DFT results

At the SG4 level, Co3CuTa2 (space group R-3m) ([0001], [1-100] shear strain component = +6.75%) shows a DOS within ~0.2 eV of E_F of 1.058 states/eV per atom, a strain-induced change in total energy of 18.75 meV/atom and a shear stress τ of 7.313 GPa.
According to LDA (VWN), Cu3Au-type MnPt3 (biaxial ε_∥ = +2%, (111) plane) has a DOS within ~0.2 eV of E_F of 0.883 states/eV per atom, an avg. Fermi velocity v_F of 3.761 10⁵ m/s, a spin polarization around the Fermi energy of 27.50 % and a largest single-site spin moment (m_max) of 3.743 μB. When unstrained MnPt3 (Cu3Au type, Pm-3m) is measured, the ordered moment is 3.6 μB (for Mn, 77 K, atomically ordered).
At the HSE06 level, Ag2HgPbTe4 (space group I-42m) shows a DOS within ~0.2 eV of E_F of 0.067 states/eV per atom.
At the rMS-RPBEl level, Ag2AuSr (space group R3m) shows a DOS within ~0.2 eV of E_F of 0.342 states/eV per atom and an avg. Fermi velocity v_F of 7.772 10⁵ m/s.